First-principles data

## NbHfSr2O6 (space group P4/mmm, No. 123)
MACE-MPA-0 (machine-learned potential) results
G_VRH: 82.76 GPa
Hill-averaged Young's modulus: 212.2 GPa
C11: 330.8 GPa
C12: 74.93 GPa
C13: 82.30 GPa
C33: 318.2 GPa

## ordered Hf0.5Zr0.5AuAl (space group P-62m, No. 189)
PET-OMat-S (machine-learned potential) results
G_VRH: 57.69 GPa
Hill-averaged Young's modulus: 150.8 GPa
C11: 188.8 GPa
C12: 85.44 GPa
C13: 110.7 GPa
C33: 180.7 GPa

## CuAgEu2Sb2 (space group P-6m2, No. 187)
MACE-MPA-0 (machine-learned potential) results
G_VRH: 26.31 GPa
Hill-averaged Young's modulus: 67.49 GPa
C11: 107.3 GPa
C12: 50.25 GPa
C13: 34.98 GPa
C33: 51.99 GPa

## ordered GeS0.25Se0.25Te0.5 (space group C2/m, No. 12)
PET-OMat-S (machine-learned potential) results
G_VRH: 28.62 GPa
Hill-averaged Young's modulus: 72.19 GPa

## SnAu2S3 (space group Imm2, No. 44)
PET-MAD-S 1.6 (machine-learned potential) results
G_VRH: 12.97 GPa
Hill-averaged Young's modulus: 36.02 GPa

## MoZn3N4 (space group Pmc2_1, No. 26)
PET-OMAD-S (machine-learned potential) results
G_VRH: 49.52 GPa
Hill-averaged Young's modulus: 130.4 GPa
maximum phonon frequency at Γ (simulation cell): 863.9 1/cm
E − E(Pmn21 ordering): 140.6 meV/atom
Poisson's ratio (Voigt–Reuss–Hill average): 0.316
longitudinal sound velocity v_l (polycrystalline): 5.609 km s⁻¹

## AgPdPtCo (space group Pmmm, No. 47)
EAM (force field) results
G_VRH: 66.23 GPa
Hill-averaged Young's modulus: 179.5 GPa
Poisson's ratio (Voigt–Reuss–Hill average): 0.355
longitudinal sound velocity v_l (polycrystalline): 4.638 km s⁻¹
polycrystalline transverse sound velocity: 2.200 km s⁻¹
θ_D from the mean sound velocity: 304.2 K

## Al3CuNiCo (space group Pm, No. 6)
MACE-MPA-0 (machine-learned potential) results
G_VRH: 69.91 GPa
Hill-averaged Young's modulus: 183.3 GPa
Poisson's ratio (Voigt–Reuss–Hill average): 0.311
longitudinal sound velocity v_l (polycrystalline): 6.540 km s⁻¹
polycrystalline transverse sound velocity: 3.425 km s⁻¹
θ_D from the mean sound velocity: 495.9 K